Within r²SCAN, an O atom (bonded to 1 In, 1 Ga and 1 Zn; 2.87 Å from the defect) at interstitial H (charge -1; as H on metal; nearest metals Ga at 1.6 Å, In at 2.5 Å, In at 2.5 Å, Zn at 2.6 Å and Ga at 2.6 Å) in low-density amorphous InGaZnO4 (5.53 g/cm³) (remark: not checked against measurements; a learned potential made the glass; usually not the lowest form at this charge; without the cell's charged background, about 0.2 eV higher per unit of positive charge; with the core hole its sign may differ) is found to have an initial-state chemical shift of the O 1s binding energy from its mean in the defect-free film of -0.31 eV and an O 1s binding energy shift without final-state effects, relative to the same atom in the absence of the defect of -0.17 eV.